DFT (PBEsol) predicts that hexagonal CaTaB4 in P6/mmm, hexagonal has a theoretical band gap of 0.0 eV.
r2SCAN meta-GGA gives MoTc2Ge in Fm-3m a theoretical band gap of 0.0 eV.
r2SCAN meta-GGA predicts that monoclinic LuY(BO3)2 in P2/c, monoclinic has a theoretical band gap of 5.7 eV.
G0W0 with spin-orbit coupling gives Cd2SeCl2 in P-3m1 a theoretical band gap of 2.5 eV.
r2SCAN+rVV10 gives orthorhombic SrMgSbAs in Imm2, orthorhombic a theoretical band gap of 0.0 eV.
HSE06 hybrid DFT gives monoclinic Zn(ClO4)2 in P21/c, monoclinic a theoretical band gap of 6.4 eV.
HSE06 hybrid DFT predicts that cubic ordered AgI0.75Cl0.25 in Pm-3m, cubic has a theoretical band gap of 1.3 eV.
HSE06 hybrid DFT predicts that trigonal Pd3P2S8 in P-3m1, trigonal has a theoretical band gap of 2.6 eV. In experiments on it, the optical gap is 2.2 eV (trigonal, approximate).
r2SCAN meta-GGA gives LiZr2S4 in P2/m a theoretical band gap of 0.0 eV.
r2SCAN meta-GGA gives cubic LiReO4 in Fd-3m, cubic a theoretical band gap of 4.6 eV.
DFT-LDA gives orthorhombic CaZnSi2 in Cmcm, orthorhombic a theoretical band gap of 0.0 eV.
r2SCAN meta-GGA predicts that trigonal Ag3O in P-31m, trigonal has a theoretical band gap of 0.0 eV.